First-principles data

EuGe(BO3)2 [R-3]
functional: r²SCAN shifted to the HSE06 gap
refractive index at 589 nm (across c): 1.91
refractive index at 589 nm (along c): 1.89

ZrTi2Pd [P4/mmm]
functional: DFT-r2SCAN
states at the Fermi level: 0.94 per eV per atom

C15H15O2RuS [P-1, No. 2]
functional: r²SCAN+rVV10
quadrupole coupling size (S): 26.8 MHz
highest NQR line (S): 14.0 MHz

ordered Mg0.2Zn0.8Ga [C2/m, No. 12]
functional: DFT-r2SCAN
absorption of a small sphere in water (400 to 700 nm): 6.7 μm²/μm³
absorption of a small sphere in water (700 to 1350 nm): 2.5 μm²/μm³

intermetallic NdZn3 [Pnma, No. 62]
functional: DFT-r2SCAN
shear modulus: 34.5 GPa
Young's modulus: 89.0 GPa
Poisson ratio: 0.29
density: 7.34 g/cm³
hydrostatic bulk modulus: 69.4 GPa
universal anisotropy index: 0.48

chromium palladium sulfide (CrPd5S) [P4/mmm, No. 123]
functional: r²SCAN+SOC
magnetic anisotropy constant: 0.82 MJ/m³
magnetic anisotropy energy: 0.54 meV per magnetic atom

rubidium silver vanadium bromide (Rb2AgVBr6) [C2/m, No. 12]
functional: r²SCAN+U+rVV10
hole mass (at 5° from a): 2.4 m_e
hole mass (along b): 7.1 m_e
hole mass (at 5° from the normal to the ab plane): 19 m_e

intermetallic Ti4CoSn [P4/mcc, No. 124]
functional: DFT-r2SCAN
net magnetic moment: 0.00 μB per atom

Fr2SiF6 [Fm-3m]
functional: DFT-r2SCAN
mean Bader basin volume (Fr): 39.7 Å³
mean Bader basin volume (Si): 2.3 Å³
mean Bader basin volume (F): 15.1 Å³

V2IrC [R3m]
functional: DFT-r2SCAN
elastic constant (C11): 510 GPa
elastic constant (C12): 166 GPa
elastic constant (C13): 177 GPa
elastic constant (C33): 568 GPa
elastic constant (C44): 131 GPa
elastic constant (C14): -5.6 GPa

calcium tungsten oxide (CaW2O6) [P1, No. 1]
functional: r²SCAN+U
largest spin moment within a sphere: 0.72 μB

GeAsTe [Pnna, No. 52]
functional: r²SCAN+rVV10
energy above hull: 13 meV/atom
cohesive energy: 3.25 eV/atom
density: 5.17 g/cm³
formation energy with spin-orbit coupling: -0.037 eV/atom